DFT results

crystal; symmetry; functional; remark; mean electron effective mass [electron masses]
W2BaK2O8; #166; r²SCAN-L; doubtful; 2.54
Ga2InTeSSe; #8; rev-vdW-DF2; -; 0.23
FrNa2AsTe4; I-42m; r²SCAN+D3(BJ); -; 0.56
Ra4AsP3H4; #160; DFT (PBEsol); -; 0.48
CsKAgSb; Ama2; DFT (r2SCAN); -; 0.69
SnGe2STe2; #156; rSCAN; -; 0.24
In2NaSbTe2; #119; TM; -; 0.10
ordered Cd0.8Hg0.2S0.6Se0.4; #44; DFT (r2SCAN); -; 0.10